Computed values

Crystal; Space group; Case; Theory; Result; observed
Ca2CuO3; Immm, #71; -3% [100] uniaxial strain; HSE06; lowest optical phonon at the zone centre (negative if imaginary) 160.1 cm⁻¹; -
As3Ga2In2P; R3m, #160; +1% isotropic strain within the (10-10) plane; r²SCAN; lowest optical phonon at the zone centre (negative if imaginary) 40.24 cm⁻¹; -
O4SiZn2-II; -; 6 GPa; PBEsol; "lowest optical phonon at the zone centre (negative if imaginary) 89.57 cm⁻¹; mean electronic relative permittivity 3.494; long-wavelength refractive index (mean over directions) 1.869; birefringence (extraordinary less ordinary index) -0.025"; "O4SiZn2 (rhombohedral, R-3) at ambient pressure: size of the birefringence 0.02; O4SiZn2 (willemite) at ambient pressure: refractive index 1.691 (natural mineral)"
HgMgN2Sr; I4mm, #107; -; PBEsol; lowest optical phonon at the zone centre (negative if imaginary) -167.9 cm⁻¹; -
In2NP; P3m1; -; PBEsol; lowest optical phonon at the zone centre (negative if imaginary) 30.45 cm⁻¹; -
Ag2CdSiSe4; I-42m; +1% uniaxial strain along [001]; B3LYP+SOC; lowest optical phonon at the zone centre (negative if imaginary) 37.54 cm⁻¹; -
Fe5Ga; C2/m, #12; -; r²SCAN; lowest optical phonon at the zone centre (negative if imaginary) 130.7 cm⁻¹; -
Au4MgSn; F-43m, #216; -; r²SCAN; lowest optical phonon at the zone centre (negative if imaginary) -61.44 cm⁻¹; -
HfPtSe6Zr; P3m1, #156; shear strain of +3.38% between the [11-20] and [1-100] directions; rVV10; lowest optical phonon at the zone centre (negative if imaginary) 19.60 cm⁻¹; -
CdHg5Te6; P3m1, #156; +1.6% [0001] uniaxial strain, lateral dimensions fixed; Stillinger-Weber (force field); lowest optical phonon at the zone centre (negative if imaginary) 18.97 cm⁻¹; -
Pb3S2Se; I4/mmm, #139; 2 GPa; r²SCAN; lowest optical phonon at the zone centre (negative if imaginary) 30.38 cm⁻¹; -
LaRu4Y; F-43m, #216; -; SevenNet-0 (machine-learned potential); lowest optical phonon at the zone centre (negative if imaginary) -81.37 cm⁻¹; -
CaLi4P2; R-3m, #166; -; MACE-MPA-0 (machine-learned potential); lowest optical phonon at the zone centre (negative if imaginary) 130.8 cm⁻¹; -
AsIn4P2Sb; P3m1, #156; -3% isotropic strain within the (0001) plane; PET-OMAD-S (machine-learned potential); lowest optical phonon at the zone centre (negative if imaginary) 28.48 cm⁻¹; -
Li3O4Ta; I-42m, #121; -; HSE06; lowest optical phonon at the zone centre (negative if imaginary) 254.1 cm⁻¹; -
C2Nb2Ti; Immm, #71; -; PET-MAD-S 1.6 (machine-learned potential); lowest optical phonon at the zone centre (negative if imaginary) 210.9 cm⁻¹; -
AlIr2Ti; Fm-3m, #225; with the lattice vectors of TiCo2Al; PBEsol; lowest optical phonon at the zone centre (negative if imaginary) 151.6 cm⁻¹; -
IrOPY; P4/nmm, #129; -; SevenNet-l3i5 (machine-learned potential); lowest optical phonon at the zone centre (negative if imaginary) 15.02 cm⁻¹; -
In7Zn2; P-31m, #162; -; PBEsol; lowest optical phonon at the zone centre (negative if imaginary) -25.72 cm⁻¹; -
In2SeTe; R3m, #160; -; PBEsol+D3; lowest optical phonon at the zone centre (negative if imaginary) 36.74 cm⁻¹; -
Al2As4Ba2Sr; C2/m, #12; -; PBEsol; lowest optical phonon at the zone centre (negative if imaginary) 55.57 cm⁻¹; -
F6NO2Ru; Cmmm, #65; 6 GPa; rVV10; lowest optical phonon at the zone centre (negative if imaginary) -52.29 cm⁻¹; -
AgPd2V; P4/mmm, #123; -; LDA; lowest optical phonon at the zone centre (negative if imaginary) 101.7 cm⁻¹; -
BiKLi2S4; I-42m, #121; -; SevenNet-0 (machine-learned potential); lowest optical phonon at the zone centre (negative if imaginary) 62.77 cm⁻¹; -
Al3Ni2Rh; P-3m1, #164; -; SevenNet-l3i5 (machine-learned potential); lowest optical phonon at the zone centre (negative if imaginary) 106.2 cm⁻¹; -
CuHf4Li; Cmmm, #65; -; HSE06; lowest optical phonon at the zone centre (negative if imaginary) 107.5 cm⁻¹; -
Hf2S10Sn3; P-3m1, #164; shear strain of +3.6% between the [11-20] and [0001] directions; rVV10; lowest optical phonon at the zone centre (negative if imaginary) 11.34 cm⁻¹; -
GeO8SiTi2; I-4m2, #119; with the lattice vectors of Sn2SiGeO8; r²SCAN+D3(BJ)-ATM; "lowest optical phonon at the zone centre (negative if imaginary) -64.36 cm⁻¹; mean electronic relative permittivity 5.775; long-wavelength refractive index (mean over directions) 2.403; birefringence (extraordinary less ordinary index) 0.014"; -
WPt2; Immm; -0.75% uniaxial strain along [100]; EAM (force field); lowest optical phonon at the zone centre (negative if imaginary) 64.99 cm⁻¹; -
GaB3Sb3As; Pmm2; -; PBEsol; lowest optical phonon at the zone centre (negative if imaginary) 81.37 cm⁻¹; -
SnGe3Se3Te; Pm; -1.6% biaxial strain in the (001) plane; r²SCAN+rVV10; lowest optical phonon at the zone centre (negative if imaginary) 32.96 cm⁻¹; -
HfTe; I41md, #109; -; MACE-MPA-0 (machine-learned potential); lowest optical phonon at the zone centre (negative if imaginary) 85.14 cm⁻¹; -